Simulation summary

crystal & system & theory & remark & result \\
\hline
β-Si3N4(0001) with 6.0 NH2 and 6.0 NH per nm² & etch step (*N)2(*NH)Si(CH3) + HF(g) + H2O(g) → (*N)2(*NH)SiF + CH4(g) + H2O(g) (HF replacing CH3, with H2O as the proton's relay), 1.50 nm² cell & transition-state theory on HSE06-D3(BJ)//r²SCAN+rVV10 with a CCSD(T) cluster correction & r2SCAN+rVV10 missed its lab check on barriers; a proton is already shared or passed in the adsorbed state & log10 of the rate constant in s⁻¹ for reaction from the adsorbed state at 25 °C -25.8; log10 of the rate constant in s⁻¹ for reaction from the adsorbed state at 250 °C -9.4; log10 of the rate constant in s⁻¹ for reaction from the adsorbed state at 600 °C -0.7 \\
clean (110) surface of Ta & reaction WF5* → WF4* + F* (further dissociation; following WF6 → WF5* + F*; the grafted W is bonded to four Ta of the surface), surface supercell of 1.23 nm² & transition-state theory on RPBE//r²SCAN+rVV10 & not checked against measurements; its electronic state is in doubt; the starting surface has a lower form & lg(k/s⁻¹) at 100 °C 4.9; lg(k/s⁻¹) at 200 °C 6.4; lg(k/s⁻¹) at 300 °C 7.3; lg(k/s⁻¹) at 400 °C 8.0 \\
InN (000-1) face covered with adsorbed hydrogen & reaction Mg(C5H5)2(g) + H* → MgC5H5* + C5H6(g) (exchange with a surface group; the molecule's C atom bonds to the surface group's H atom, and the rest of the molecule stays on the surface) at a surface N atom, 75% H coverage of the top-layer atoms, lateral cell area 1.30 nm² & transition-state theory on rev-vdW-DF2//r²SCAN+rVV10 & not checked against measurements; a lower path may exist; the saddle may be that of another motion & log10 of the rate constant in s⁻¹ from the adsorbed state at 400 °C 3.8; log10 of the rate constant in s⁻¹ from the adsorbed state at 550 °C 5.5; log10 of the rate constant in s⁻¹ from the adsorbed state at 700 °C 6.6 \\
hydroxylated monoclinic ZrO$_2$ (-111) with a bridging OH density of 4.5 nm⁻² & reaction O-H* + HfCp(NMe2)3 → O-Hf(C5H5)(NMe2)2* + HNMe2 (first ligand exchange), simulation cell of area 1.33 nm² & transition-state theory on HSE06-D3(BJ)//r²SCAN+rVV10 & r2SCAN+rVV10 missed its lab check on barriers & log10 of the rate constant (s⁻¹) for reaction from the adsorbed state at 100 °C 10.2; log10 of the rate constant (s⁻¹) for reaction from the adsorbed state at 200 °C 10.8; log10 of the rate constant (s⁻¹) for reaction from the adsorbed state at 300 °C 11.2; log10 of the rate constant (s⁻¹) for reaction from the adsorbed state at 400 °C 11.5 \\
(0001) surface of GaN, hydrogen-terminated away from the reaction site & reaction B(C2H5)3(g) + NH2* → NH(B(C2H5)2)* + C2H6(g) (exchange with a surface group; the two bonds swap partners) at a surface Ga atom, 0.75 ML H coverage, H on an adjacent Ga, 1.05 nm² surface cell & transition-state theory on r²SCAN+rVV10 & not checked against measurements; the surface rearranged as it relaxed & log10 of the rate coefficient in s⁻¹ for the barrier crossing out of an intermediate at 700 °C 6.1; log10 of the rate coefficient in s⁻¹ for the barrier crossing out of an intermediate at 900 °C 7.4; log10 of the rate coefficient in s⁻¹ for the barrier crossing out of an intermediate at 1100 °C 8.4 \\
hydrogen-passivated silicon (110) surface outside the reaction site & reaction GeH3* → GeH* + H2(g) (elimination from an adsorbed fragment; the group's H leaves with one of its own H atoms) at two bonded surface atoms (Ge-GeH3 and Ge-H), surface supercell of 1.25 nm² & transition-state theory on rev-vdW-DF2//r²SCAN+rVV10 & not checked against measurements; a higher saddle may lie on the way; the surface rearranged as it relaxed & lg(k/s⁻¹) at 400 °C 2.3; lg(k/s⁻¹) at 600 °C 4.8; lg(k/s⁻¹) at 800 °C 6.4; lg(k/s⁻¹) at 1000 °C 7.5 \\
low-cristobalite SiO$_2$(101) carrying 4.9 single (Q³) SiOH groups per 100 Å² & reaction O-BH2* + H2O → O-BH(OH)* + H2 (co-reactant's ligand exchange; following O-H* + BH3 → O-BH2* + H2; the grafted B is bonded to one O of the surface), simulation cell of area 1.63 nm² & transition-state theory on rev-vdW-DF2//r²SCAN+rVV10 & r2SCAN+rVV10 missed its lab check on barriers & log10 of the rate constant (s⁻¹) for reaction from the adsorbed state at 300 °C 7.2; log10 of the rate constant (s⁻¹) for reaction from the adsorbed state at 400 °C 7.9 \\
clean (111) surface of Al & reaction NH3 → NH2* + H* (dissociative adsorption), surface supercell of 1.10 nm² & transition-state theory on r²SCAN+rVV10 & this method missed its lab check on barriers & log10 of the rate constant in s⁻¹ from the adsorbed state at 300 °C 2.7; log10 of the rate constant in s⁻¹ from the adsorbed state at 400 °C 4.2 \\
adsorbate-free MgO(100) & reaction WF6 → WF5* + F* (dissociative adsorption), surface supercell of 1.41 nm² & transition-state theory on HSE06-D3(BJ)//r²SCAN+rVV10 & r2SCAN+rVV10 missed its lab check on barriers & log10 of the rate constant in s⁻¹ from the adsorbed state at 100 °C -4.2; log10 of the rate constant in s⁻¹ from the adsorbed state at 200 °C -0.4; log10 of the rate constant in s⁻¹ from the adsorbed state at 300 °C 2.0; log10 of the rate constant in s⁻¹ from the adsorbed state at 400 °C 3.7 \\
hydroxylated monoclinic HfO2(-111), with 2.3 terminal OH and 2.3 bridging OH per nm² & reaction O-H* + Mn(iPr-amd)2 → O-Mn(iPr-amd)* + HiPr-amd (first ligand exchange; iPr-amd = N,N'-diisopropylacetamidinato), 1.31 nm² cell & transition-state theory on ωB97M-V//r²SCAN+rVV10 & r2SCAN+rVV10 missed its lab check on barriers; a barrierless path may exist; crowded by its periodic images; the products lie above the transition state & log10 of the rate constant in s⁻¹ from the adsorbed state at 100 °C 5.2; log10 of the rate constant in s⁻¹ from the adsorbed state at 200 °C 6.8; log10 of the rate constant in s⁻¹ from the adsorbed state at 300 °C 7.8; log10 of the rate constant in s⁻¹ from the adsorbed state at 400 °C 8.6 \\
GaF$_3$(01-12), fivefold site & ligand transfer F* + Al(C2H5)3 → C2H5* + AlF(C2H5)2, which hands C2H5 to a top Ga atom (originally bonded to 5 F), cell area 2.01 nm² & transition-state theory on rev-vdW-DF2//r²SCAN+rVV10 & r2SCAN+rVV10 missed its lab check on barriers; a lower path may exist; the products lie above the transition state & log10 of the rate constant (s⁻¹) from the adsorbed state at 150 °C 6.7; log10 of the rate constant (s⁻¹) from the adsorbed state at 250 °C 7.8; log10 of the rate constant (s⁻¹) from the adsorbed state at 350 °C 8.6 \\
hydroxylated α-Al$_2$O$_3$(0001), with 15.3 bridging OH per nm² & reaction O-H* + AlH3(NMe3) → O-AlH2(NMe3)* + H2 (first ligand exchange), simulation cell of area 1.37 nm² & transition-state theory on r²SCAN+rVV10 & this method missed its lab check on barriers; a higher saddle may lie on the way & log10 of the rate constant (s⁻¹) for reaction from the adsorbed state at 100 °C 4.4; log10 of the rate constant (s⁻¹) for reaction from the adsorbed state at 200 °C 6.2; log10 of the rate constant (s⁻¹) for reaction from the adsorbed state at 300 °C 7.3; log10 of the rate constant (s⁻¹) for reaction from the adsorbed state at 400 °C 8.1 \\
clean InP(111)A-2×2 & reaction GaCl3(g) → GaCl2* + Cl* (dissociative adsorption; GaCl2 goes to the P atom and Cl to the In atom) at two bonded surface atoms (bare In and bare P), 1.80 nm² cell & transition-state theory on RPBE//r²SCAN+rVV10 & r2SCAN+rVV10 missed its lab check on barriers & log10 of the rate constant in s⁻¹ from the adsorbed state at 400 °C 11.0; log10 of the rate constant in s⁻¹ from the adsorbed state at 550 °C 11.3; log10 of the rate constant in s⁻¹ from the adsorbed state at 700 °C 11.4 \\
adsorbate-free Ge(100) reconstructed p(2×2) with buckled dimers & reaction H2O → OH* + H* (dissociative adsorption), surface supercell of 1.28 nm² & transition-state theory on HSE06-D3(BJ)//r²SCAN+rVV10 & r2SCAN+rVV10 missed its lab check on barriers & log10 of the rate constant in s⁻¹ from the adsorbed state at 300 °C 4.9; log10 of the rate constant in s⁻¹ from the adsorbed state at 400 °C 5.9 \\
clean (110) surface of W & reaction NH3 → NH2* + H* (dissociative adsorption), surface supercell of 1.13 nm² & transition-state theory on rev-vdW-DF2//r²SCAN+rVV10 & r2SCAN+rVV10 missed its lab check on barriers & log10 of the rate constant in s⁻¹ from the adsorbed state at 100 °C 2.7; log10 of the rate constant in s⁻¹ from the adsorbed state at 200 °C 4.7; log10 of the rate constant in s⁻¹ from the adsorbed state at 300 °C 6.0; log10 of the rate constant in s⁻¹ from the adsorbed state at 400 °C 6.9 \\
bare Ge(001)-2×1 surface & reaction BH3(g) → BH2* + H* (dissociative adsorption; BH2 goes to the Ge atom and H to the Sn atom) at neighbouring atoms of two dimers in one row (bare Ge and bare Sn), surface supercell of 2.56 nm² & transition-state theory on HSE06-D3(BJ)//r²SCAN+rVV10 & r2SCAN+rVV10 missed its lab check on barriers & log10 of the rate constant in s⁻¹ from the adsorbed state at 300 °C 5.3; log10 of the rate constant in s⁻¹ from the adsorbed state at 400 °C 6.5; log10 of the rate constant in s⁻¹ from the adsorbed state at 500 °C 7.4 \\